Simulation summary

GaP (P42/mnm), (001) surface, 7.7 Å film by HSE06 -> calculated electronic band gap 2.23 eV; vs experiment: bulk GaP (F-43m): band gap 2.26 eV (approximate)
Sc3CuAl2, (101) film, about 12 Å thick ({310} on the underlying cubic axes), with Mg for the outermost Al by PBEsol -> work function φ 3.14 eV
orthorhombic ScFe2CP (Cmcm, #63), neutral iron-on-phosphorus antisite, supercell of 30 atoms by PBEsol -> electronic DOS in a window of about ±0.4 eV centered on the Fermi energy 0.610 states/eV per atom
tetragonal Hf5PtZn4 (101) (P4/mmm, #123), 6.5 Å thin film by r²SCAN -> surface energy σ 1.94 J/m2